1. Hf4 Ru5 Y1(110) surface [P4/mmm, #123], 9.1 Å thick layer: N12 D(E) averaged from about 0.2 eV below to about 0.2 eV above E_F 0.786 states/eV per atom
2. Ag1 Al3 Co2(110) surface [P4/mmm, #123], 8.0 Å thick layer: LDA D(E) averaged from about 0.2 eV below to about 0.2 eV above E_F 0.560 states/eV per atom